gas-phase dissociative ionization e⁻ + AlF3(OMe2) → AlF2(OMe2)⁺ + F + 2 e⁻ | PBE0-D3(BJ)//ωB97X-D3(BJ) (remark: not checked against measurements) | thermochemical threshold at 0 K: 12.99 eV